Q: What does PBE+U give for CsMnCrF6 (space group Imma, No. 74)?
A: The largest local spin magnetic moment μ_spin is 4.670 μB.

Task: estimate the PBE+U result for Fe3Co3O8 (space group R-3m).
Answer: largest local spin magnetic moment μ_spin 4.270 μB

Task: estimate the GGA-PBEsol result for MnVO3 (space group R-3, No. 148) (under 1.5 GPa pressure).
Answer: largest local spin magnetic moment μ_spin 3.916 μB

Task: estimate the GGA-PBE result for rutile MoO2 (relaxed from P21/c).
Answer: largest local spin magnetic moment μ_spin 1.810 μB and ΔE relative to the rutile structure 0.000 meV/atom

Task: estimate the GGA-PBE result for Mg4Ni3Ge (space group R32, No. 155).
Answer: largest local spin magnetic moment μ_spin 0.000 μB

Q: What does GGA-PBE give for Hf2Ti2Ni4Si7 (space group I4/mmm, No. 139)?
A: The largest local spin magnetic moment μ_spin is 0.000 μB.

Task: estimate the GGA-PBE result for V3CrSi3 (space group C2/m).
Answer: largest local spin magnetic moment μ_spin 0.000 μB

Q: What does PBE+U give for CaV2Si2O8 (space group P-3c1, No. 165)?
A: The largest local spin magnetic moment μ_spin is 1.880 μB.

Task: estimate the r²SCAN result for LaMnTeO6 (space group Cc).
Answer: largest local spin magnetic moment μ_spin 3.740 μB

Task: estimate the r²SCAN+rVV10 result for RuCu2 (space group Fm-3m, No. 225).
Answer: largest local spin magnetic moment μ_spin 1.652 μB

Q: What does LAK give for SrCu2B2O6 (space group I4/mcm, No. 140) (remark: not the ground state)?
A: The largest local spin magnetic moment μ_spin is 0.664 μB.

Task: estimate the PBE+U result for GdMnSb3 (space group Pbcm, No. 57).
Answer: largest local spin magnetic moment μ_spin 6.910 μB

Task: estimate the GGA-PBE result for CaCo4O8 (space group R-3m) (+2% uniaxial strain along [0001], other dimensions held).
Answer: largest local spin magnetic moment μ_spin 0.427 μB

Task: estimate the r²SCAN result for Rb2Ni2Ge2O7 (space group P-31m, No. 162).
Answer: largest local spin magnetic moment μ_spin 1.700 μB

Task: estimate the PBE+U result for Ca4Mn2Fe7O17 (space group P1, No. 1).
Answer: largest local spin magnetic moment μ_spin 4.290 μB

Task: estimate the GGA-PBE result for LaNdH6 (space group R-3m, No. 166) (-1% uniaxial strain parallel to [11-20]).
Answer: largest local spin magnetic moment μ_spin 2.932 μB, E_strain 0.396 meV/atom and tension-positive uniaxial stress -1.099 GPa